First-principles data

[PBEsol on r²SCAN+rVV10 geometries] perovskite BaZrO3 with 1 Zr replaced by Ga and 1 O by F in a supercell of 8 formula units, lowest arrangement found, stress-free, space group P4, pseudocubic axes a ≤ b ≤ c (remark: not checked against measurements): mean Born effective charge Z*_aa of F = -1.39 e, mean Born charge of fluorine in the b direction = -1.39 e, mean Z*_cc(F) = -2.33 e